Simulation summary

r²SCAN + spin-orbit coupling predicts that holes in Cu2HgO4 (I41/a) (remark: The undoped crystal's own electrons and holes change the coefficient by 10 μV/K or more up to 10²⁰ per cm³ at 600 K and up to 10²¹ at 900 K, and the second set's often at heavier doping and lower temperature too. Those values, of which some even have their sign reversed, hang on the gap, and on giving electrons and holes the same relaxation time. r2SCAN usually makes a gap too narrow. HSE06 gives these bands a gap of 1.58 eV) has an absolute Seebeck coefficient S(T = 300 K) at doping level N = 1e+18 cm⁻³ of 671 μV/K, an absolute Seebeck coefficient S(T = 300 K) at doping level N = 1e+19 cm⁻³ of 477 μV/K, an absolute Seebeck coefficient S(T = 300 K) at doping level N = 1e+20 cm⁻³ of 286 μV/K and an absolute Seebeck coefficient S(T = 300 K) at doping level N = 1e+21 cm⁻³ of 134 μV/K.
r²SCAN+rVV10 gives KEuPS4 (Pnma) a nearest-neighbour P–S distance of 2.03 Å, a nearest-neighbour Eu–S distance of 2.94 Å and a nearest-neighbour K–S distance of 3.32 Å.